## Nb8Pt (space group Fmmm)
HSE results
theoretical E_gap: 0.00 eV

## LaZr2CrN4 (space group P21/m)
HISS results
density of states N(E) averaged over approximately EF ± 0.4 eV: 0.206 states/eV per atom

## Cu3Au-type TiIr3, Ti-site W, on 1 of 8 sublattice sites
TM results
density of states N(E) averaged over approximately EF ± 0.4 eV: 0.648 states/eV per atom

## (010)-oriented Sr3Al2Sn4 surface (space group C2/m), 4.5 Å thick film
r²SCAN results
specific surface energy: 0.75 J/m^2

## (11-20)-oriented BaMgPdAl surface (space group R3m), 6.7 Å thick film
r²SCAN+SOC results
specific surface energy: 0.78 J/m^2

## Ca2LaAgF8 (space group I4/mmm), neutral Ca vacancy defect, 24-site supercell
PBEsol+SOC results
cell spin magnetic moment: 1.968 μ_B
largest on-site spin moment: 0.553 μ_B
largest absolute orbital contribution to an atom's magnetic moment: 0.127 μ_B

## MnIr4 (space group I4/m), (001) surface, 5.7 Å film
BLYP results
remark: not the ground state
work function Φ: 4.60 eV

## SrCaMgPAs (space group Cmc21), N substituting for P, 1 in 6
HSE results
theoretical maximum gap around the Fermi energy: 1.886 eV
theoretical HOMO-LUMO gap: 1.886 eV

## Sn3Pb5S2Se4Te2 (space group I4/mmm)
r²SCAN+SOC results
remark: doubtful: it includes the strain energy of another functional's geometry
ΔH_mix relative to Sn4SSe2Te (P4/mmm) and Pb4SSe2Te (P4/mmm): 7.372 meV/atom

## (001)-oriented V6W5Mo surface (space group Immm), 12.9 Å thick film
HSE results
theoretical E_gap: 0.00 eV

## Zr2Sn2S7Se (space group P3m1), S-site Br (site 5 of 7), Br doping level: 14.3%
rVV10 results
theoretical HOMO-LUMO gap: 0.000 eV

## Co2Ni7 (space group P-31m)
MACE-MPA-0 (machine-learned potential) results
Voigt–Reuss–Hill shear modulus: 102.5 GPa
Hill-averaged Young's modulus: 265.3 GPa
elastic tensor component C11: 375.2 GPa
elastic tensor component C12: 146.5 GPa
elastic tensor component C13: 121.9 GPa
elastic tensor component C33: 397.4 GPa

## Ru2Co2NiSi10, thin film exposing the (110) face, thickness: approx. 9 Å, indexing: ordered cell, substitution: V for outermost Co
GGA-PBEsol results
magnetization M: 0.08 μ_B/atom

## Hf2Bi3Sb3 (space group Cm)
OFR2 results
theoretical E_gap: 0.00 eV

## Zr6Co6LiNi2 (space group Immm)
GGA-PBEsol results
atomic volume: 14.7 Å³/atom

## (110)-oriented MgTiAu4 surface (space group P4/mmm), 4.8 Å thick film
HSE results
remark: doubtful: it includes the strain energy of another functional's geometry
specific surface energy: 1.07 J/m^2

## beta-InSe, Se-site Ta, on 1 of 16 sublattice sites
r²SCAN+rVV10 results
unit-cell parameter a: 4.064 Å
c-axis length: 16.07 Å
average distance from the dopant site to its 3 nearest neighbors: 2.579 Å
atomic volume change ΔΩ/Ω0: -3.230 %

## Ca2Mg3La (space group P4/mmm)
r²SCAN results
unit-cell parameter a: 3.880 Å
c-axis length: 12.55 Å

## (10-10)-oriented LaRh2NiGa4 surface (space group R-3m), 3.6 Å thick film
HSE results
remark: doubtful: it includes the strain energy of another functional's geometry
specific surface energy: 1.41 J/m^2

## Cu2ZnSnS4 (space group I-4), Sn-site Ag, on 1 of 4 sublattice sites
HSE results
remark: doubtful: it includes the strain energy of another functional's geometry
ΔE_sub: 3.27 eV

## La2Pd6Ga (space group C2/m)
r²SCAN results
atomic volume: 19.1 Å³/atom

## Mn2Co8Al5In (space group P2/m)
HISS results
theoretical E_gap: 0.00 eV

## Cd2HgSeTe2 (space group Cm), neutral Te vacancy defect (next to 2 Cd and 2 Hg), supercell size: 36 atoms, reference: pure elements
GGA-PBEsol results
formation energy E_f: 1.78 eV

## (110)-oriented Zr5Ru4Ni surface (space group P4/mmm), 9.1 Å thick film
r²SCAN+rVV10 results
density of states N(E) averaged over approximately EF ± 0.2 eV: 0.722 states/eV per atom